First-principles data

Within r²SCAN, HgSnBiAs (I212121) is found to have a mean distance from Bi to its 4 nearest neighbours of 2.911 Å.